Simulation summary

formula  space group  case  method  remark  result
Sr2ScO3F  P4/nmm  -  GGA-PBEsol  without LO-TO splitting  ω_max(Γ) 635 cm⁻¹
BaNiGe2  Cmcm  in the CaNiGe2 lattice  MACE-MPA-0 (machine-learned potential)  -  compression modulus 130 GPa